Simulation summary

Formula & System & Functional & Remark & Result \\
\hline
TiF$_{4}$/H$_{2}$/NH$_{3}$ thermal ALD of TiN (dosed in that order) on N/Ti-terminated TiN(100) & doses: 10 Pa for 2 s then 100 Pa for 10 s then 100 Pa for 10 s, with 5 s purges & a mean-field microkinetic model on rev-vdW-DF2 (worse than guessing on published processes) & this model missed its lab check; the model lacks some of a nitride's states, so a lack of growth may be false; no growth of TiN; that may be false, as this functional puts deposition too far uphill & net N growth per cycle at 400 °C 0.00 atoms/nm²; net Ti growth per cycle at 400 °C 0.00 atoms/nm² \\
thermal ALD of TaN on N-terminated ε-TaN(10-11) from TaI5, then H2, then NH3 & doses: 10 Pa for 2 s then 100 Pa for 10 s then 100 Pa for 10 s, with 5 s purges & a mean-field microkinetic model on RPBE//rev-vdW-DF2 (worse than guessing on published processes) & this model missed its lab check; the model lacks some of a nitride's states, so a lack of growth may be false; self-limited growth, off the film's composition & net N growth per cycle at 300 °C 3.5 atoms/nm²; net Ta growth per cycle at 300 °C 2.1 atoms/nm² \\